DFT results

PBEsol gives the (110) Zr3ZnIn2 surface [P4/mmm, No. 123] (4.4-Å-thick slab) a density of states within about 0.2 eV of the Fermi level of 1.841 states/eV per atom.

MS0 predicts that the (010) Ca3YHf2As6 surface [C2/m, No. 12] (17.8-Å-thick slab) has a density of states within about 0.2 eV of the Fermi level of 0.317 states/eV per atom.

HSE06 predicts that the (110) MgTi2Nb surface [P4/mmm, No. 123] (11.7-Å-thick slab) has a density of states within about 0.2 eV of the Fermi level of 0.916 states/eV per atom.

PBEsol predicts that a (10-10) film of AuPd2InSn2 (thickness ≈ 12 Å, indices referred to the ordered cell, Bi substituted for the outermost Sn) has a density of states within about 0.2 eV of the Fermi level of 0.324 states/eV per atom.